ωB97X-D3(BJ) run on post-abstraction complex for AlH(CH3)2 + O → AlH(CH2)(CH3) + OH (gas phase), triplet finished: carbon–hydrogen distance for the bond that the reaction cleaves = 3.29 Å, MBO of the C–H bond that breaks in the reaction = 0.00, d(O–H) for the bond formed by the reaction = 0.96 Å, Mayer bond index of the O-H bond that the reaction creates = 0.95
ωB97X-D3(BJ) run on gas-phase abstraction Ru(MeCp)2 + NH2 → Ru(cyclo[C(CH2)CHCHCHCH])(MeCp) + NH3 finished: length of the reacting C–H bond in the first reactant = 1.10 Å, Mayer bond order of the reacting C-H bond in the first reactant = 0.96, q_Hirshfeld(Ru) in the first reactant = 0.30 e, Hirshfeld charge q(C) at the first reactant's reaction site = -0.11 e
ωB97X-D3(BJ) run on gas-phase abstraction Si(CH3)3(N(CH3)2) + Br → Si(CH2)(CH3)2(N(CH3)2) + HBr finished: length of the reacting C–H bond in the first reactant = 1.10 Å, Mayer bond order of the reacting C-H bond in the first reactant = 0.92, Hirshfeld charge q(C) at the first reactant's reaction site = -0.24 e
ωB97X-D3(BJ) run on reactant complex of the gas-phase abstraction Rh(EtCp)(cod) + H → Rh(cyclo[C(CH2CH2)CHCHCHCH])(cod) + H2, doublet; cod: 1,5-cyclooctadiene finished: carbon–hydrogen distance for the bond that the reaction cleaves = 1.10 Å, MBO of the C–H bond that breaks in the reaction = 0.96, interatomic distance for the H-H bond made in the reaction = 2.76 Å, MBO(H–H) for the bond made in the reaction = 0.00
ωB97X-D3(BJ) run on reactant complex of the gas-phase abstraction Cu(P(CH3)3)(acac) + OH → Cu(CH3C(O)CHC(CH2)O)(P(CH3)3) + H2O, doublet; acac: acetylacetonate finished: carbon–hydrogen distance for the bond that the reaction cleaves = 1.10 Å, MBO of the C–H bond that breaks in the reaction = 0.96, d(O–H) for the bond formed by the reaction = 5.06 Å, Mayer bond index of the O-H bond that the reaction creates = 0.00